First-principles data

At the r²SCAN level, Co2 Mg1 Y3 (space group No. 123) shows an EFG Vzz (Mg) of -0.85 ×10²¹ V/m², an asymmetry parameter η of the Mg EFG tensor of 0.00, a magnitude of CQ(Mg) of 4.08 MHz, a highest nuclear quadrupole resonance frequency of magnesium of 1.22 MHz, an EFG Vzz (Co) of 0.55 ×10²¹ V/m² and an asymmetry parameter η of the Co EFG tensor of 0.00.
At the r²SCAN level, P4 Sn1 (space group No. 14) shows an EFG Vzz (Sn) of 9.10 ×10²¹ V/m² and an asymmetry parameter η of the Sn EFG tensor of 0.58.
At the r²SCAN level, Co1 Fe2 Zn1 (space group No. 123) shows an EFG Vzz (Fe) of -4.53 ×10²¹ V/m², an asymmetry parameter η of the Fe EFG tensor of 0.66, an EFG Vzz (Co) of -1.02 ×10²¹ V/m², an asymmetry parameter η of the Co EFG tensor of 0.00, a magnitude of CQ(Co) of 10.4 MHz and a highest nuclear quadrupole resonance frequency of cobalt of 2.22 MHz.
According to r²SCAN+U, Ra2VSi2O8 (space group P4bm) has an EFG Vzz (Ra) of -31.7 ×10²¹ V/m², an asymmetry parameter η of the Ra EFG tensor of 0.09, an EFG Vzz (V) of 10.4 ×10²¹ V/m², an asymmetry parameter η of the V EFG tensor of 0.00, a magnitude of CQ(V) of 13.1 MHz and a highest nuclear quadrupole resonance frequency of vanadium of 2.81 MHz.
At the r²SCAN level, ordered Mg0.5Hg0.5S (space group No. 160) shows an EFG Vzz (Mg) of 0.194 ×10²¹ V/m², an asymmetry parameter η of the Mg EFG tensor of 0.00, a magnitude of CQ(Mg) of 0.934 MHz and a highest nuclear quadrupole resonance frequency of magnesium of 0.280 MHz.
At the r²SCAN level, Au5 Ba1 Y4 (space group No. 123) shows an EFG Vzz (Ba) of -14.7 ×10²¹ V/m², an asymmetry parameter η of the Ba EFG tensor of 0.00, a magnitude of CQ(Ba) of 83.6 MHz and a highest nuclear quadrupole resonance frequency of barium of 41.8 MHz.
At the r²SCAN+rVV10 level, Ge1 Nb2 Te4 (space group No. 14) shows an EFG Vzz (Ge) of -20.4 ×10²¹ V/m², an asymmetry parameter η of the Ge EFG tensor of 0.61, a magnitude of CQ(Ge) of 96.8 MHz and a highest nuclear quadrupole resonance frequency of germanium of 15.6 MHz.
At the r²SCAN+rVV10 level, C15H18INO (space group No. 2) shows an EFG Vzz (O) of -15.3 ×10²¹ V/m², an asymmetry parameter η of the O EFG tensor of 0.15, a magnitude of CQ(O) of 9.48 MHz, a highest nuclear quadrupole resonance frequency of oxygen of 2.83 MHz, an EFG Vzz (N) of -8.46 ×10²¹ V/m² and an asymmetry parameter η of the N EFG tensor of 0.13.
At the r²SCAN level, Pd9 W1 Zn2 (space group No. 123) shows an EFG Vzz (W) of 1.93 ×10²¹ V/m², an asymmetry parameter η of the W EFG tensor of 0.00, an EFG Vzz (Zn) of 0.43 ×10²¹ V/m², an asymmetry parameter η of the Zn EFG tensor of 0.00, a magnitude of CQ(Zn) of 1.27 MHz and a highest nuclear quadrupole resonance frequency of zinc of 0.381 MHz.
According to r²SCAN, Co2 Sc3 Zr1 (space group No. 26) has an EFG Vzz (Zr) of 3.85 ×10²¹ V/m², an asymmetry parameter η of the Zr EFG tensor of 0.87, a magnitude of CQ(Zr) of 16.4 MHz and a highest nuclear quadrupole resonance frequency of zirconium of 4.42 MHz.
At the r²SCAN level, Ge3 Mg1 Ni1 (space group No. 65) shows an EFG Vzz (Mg) of 0.55 ×10²¹ V/m², an asymmetry parameter η of the Mg EFG tensor of 0.35, a magnitude of CQ(Mg) of 2.65 MHz, a highest nuclear quadrupole resonance frequency of magnesium of 0.777 MHz, an EFG Vzz (Ni) of -3.10 ×10²¹ V/m² and an asymmetry parameter η of the Ni EFG tensor of 0.09.
According to r²SCAN+U+rVV10, Br5 Cu1 Mn1 Tl2 (space group No. 36) has an EFG Vzz (Cu) of 4.46 ×10²¹ V/m², an asymmetry parameter η of the Cu EFG tensor of 0.29, a magnitude of CQ(Cu) of 23.7 MHz, a highest nuclear quadrupole resonance frequency of copper of 12.0 MHz, an EFG Vzz (Mn) of -1.69 ×10²¹ V/m² and an asymmetry parameter η of the Mn EFG tensor of 0.89.